Within r²SCAN+D3(BJ), a 2D sheet of CdI2-type magnesium iodide (thickness 1 layer) is found to have an electron affinity (EA) of 2.43 eV.
Within GGA-PBE, Ru3Ti2Al [P-3m1, #164] (remark: doubtful: it includes the strain energy of another functional's geometry) is found to have an E_f of -0.74 eV per atom.
Within HSE03, a (010) slab of yttrium hafnate (Y2Hf2O7) [C2/m, #12] (14.1 Å thick layer) is found to have an IP of 6.50 eV.
Within GGA-PBEsol, a (11-20) slab of Pb2SSe [R-3m, #166] (4.3 Å thick layer) is found to have an electron affinity (EA) of 3.21 eV.
Within r²SCAN, a (001) slab of rocksalt scandium nitride [Fm-3m, #225] (4.5 Å thick layer) is found to have a calculated minimum direct band gap of 0.915 eV. When bulk ScN (rock-salt, Fm-3m) is measured, the smallest direct gap is 2.1 eV.
Within GGA-PBE, a (100) slab of LaScSi [I4/mmm, #139] (6.5 Å thick layer) is found to have a DOS within ~0.2 eV of EF of 1.557 states/eV per atom.
Within GGA-PBE, a neutral Cs vacancy in vacancy-ordered double perovskite Cs2SnCl6 [Fm-3m] (36-atom cell) is found to have an average outward movement of the atoms coordinating the defect site of 0.071 Å and a largest displacement of a host atom of 0.075 Å.
A sheet of InGa5Te6 [Cm] (2 layers) was studied in HSE06@PBE, where its calculated minimum direct band gap equals 1.923 eV.
Within PBE+D3(BJ), zincblende aluminum phosphide is found to have a V/N of 20.4 Å³/atom.
Within MACE-MPA-0 (machine-learned potential), the neutral copper interstitial in zinc silicate (Zn2SiO4) [I-42d, #122] (vs. pure elements, 28 atoms/cell) is found to have a defect formation energy of 3.04 eV.
PdTa2S4Se2 [Cm] was studied in PBE+D3(BJ), where its lattice parameter a equals 11.88 Å, its b-axis length equals 3.267 Å, its unit-cell edge length c equals 10.12 Å and its lattice angle β of the conventional cell equals 116.1 °.
A (11-20) slab of SnGe2Se2Te [P3m1, #156] (6.2 Å thick layer) was studied in GGA-PBE, where its electron affinity (EA) equals 4.21 eV.